First-principles data

| Compound | Space group | Case | Theory | Remark | Isotropic ⁷³Ge hyperfine constant [MHz] | b(⁷³Ge) (hyperfine tensor with A∥ = a + 2b) [MHz] |
|---|---|---|---|---|---|---|
| diamond-cubic Ge | Fd3̄m | point defect Ru_Ge, at the measured lattice, charge -1, spin 1/2, about C3v symmetry, nucleus: Ge with 4 Ge at 2.44 to 2.45 Å, 7.94 Å from the atom with the most spin, mean of 3 alike | DD-PBE0 on HSE06 geometries | sensitive to the k-mesh; rough, as it's sensitive to the k-mesh; the isotropic part lacks core polarization | -14.9 | -0.34 |